{"compound": "MgAl3SiO6(BO3)", "space_group": "Pnma", "method": "DFT (r2SCAN)", "modulus of rigidity [GPa]": 88.1, "elastic modulus [GPa]": 222, "Poisson coefficient": 0.26, "ρ [g cm⁻³]": 2.93, "bulk modulus of elasticity [GPa]": 151, "universal anisotropic index": 0.52}
{"compound": "langasite-type NbGa3Ba3Si2O14", "method": "DFT (r2SCAN)", "modulus of rigidity [GPa]": 48.0, "elastic modulus [GPa]": 124, "Poisson coefficient": 0.29, "ρ [g cm⁻³]": 5.03, "bulk modulus of elasticity [GPa]": 98.8, "universal anisotropic index": 0.15}
{"compound": "InPdNb2", "space_group": "Pmma, #51", "method": "DFT (r2SCAN)", "modulus of rigidity [GPa]": 50.2, "elastic modulus [GPa]": 136, "Poisson coefficient": 0.35, "ρ [g cm⁻³]": 9.51, "bulk modulus of elasticity [GPa]": 153, "universal anisotropic index": 0.38}
{"compound": "GaAuV6", "space_group": "Pm-3, #200", "method": "DFT (r2SCAN)", "modulus of rigidity [GPa]": 79.5, "elastic modulus [GPa]": 202, "Poisson coefficient": 0.27, "ρ [g cm⁻³]": 8.36, "bulk modulus of elasticity [GPa]": 148, "universal anisotropic index": 0.22}